{"compound": "gaseous Mg(tBu)2⁻", "system": "doublet, anion of: bis(tert-butyl)magnesium", "method": "ωB97X-D3(BJ)", "Mg-C distance (center to ligand) [Å]": 2.191, "C-Mg-C angle [degrees]": 119}